Calculated properties

Compound  Space group  Theory  Bulk modulus [GPa]
NbRu2  P-6m2  PET-OMAD-S (machine-learned potential)  243